* tetragonal GdLi (P4/nmm, tetragonal): r2SCAN formation energy from the elements 0.07 eV/atom
* PdIn36Te17Se18 (P3m1): r²SCAN+rVV10 volumetric mass density 5.66 g cm⁻³, energy relative to competing phases 43 meV/atom, crystal binding energy relative to isolated atoms 3.16 eV/atom
* orthorhombic In$_{2}$BaO$_{4}$ (Pnma, orthorhombic): r2SCAN volumetric mass density 7.20 g cm⁻³, energy relative to competing phases -18 meV/atom, crystal binding energy relative to isolated atoms 4.77 eV/atom
* Hg2CdTe2S (Cmc21), interstitial Zn: a hydrogen-like model (on r²SCAN+rVV10's band mass) (remark: a hydrogen-like estimate) donor ionisation energy (E$_{C}$ − E$_{D}$) 0.00 eV, deepest defect transition level, from the nearer of the VBM and CBM 0.01 eV
* orthorhombic CuPd$_{6}$Fe$_{2}$ (Fmmm, orthorhombic): r2SCAN net magnetic moment μ 0.96 μ_B/atom
* rhombohedral Th$_{3}$CeO$_{8}$(10$\bar{1}$4) (R$\bar{3}$m, rhombohedral): r2SCAN surface energy 0.93 J m-2
* triclinic Mo$_{6}$Y$_{35}$LaO$_{72}$ (P1, triclinic): r2SCAN net magnetic moment μ 0.00 μ_B/atom
* ZrGe (Pnma), (210) surface: r²SCAN+rVV10 work function 4.18 eV
* tetragonal Hg$_{2}$Pd$_{5}$Mg (I4/mmm, tetragonal): r2SCAN average volume per atom 16.3 A^3/atom
* orthorhombic YLaO$_{3}$ (Pnma, orthorhombic): HSE06 calculated min. direct gap 6.33 eV
* orthorhombic Zr$_{6}$C$_{2}$O(102) (Pnnm, orthorhombic): r2SCAN surface energy 2.11 J m-2
* monoclinic ordered Ta$_{2.5}$Nb$_{2.5}$Mo(010) (C2/m, monoclinic): r2SCAN (remark: on (010), with the saddle 2.45 eV below the gas) ΔE‡_diss from N$_{2}$(g) (r²SCAN) 0.00 eV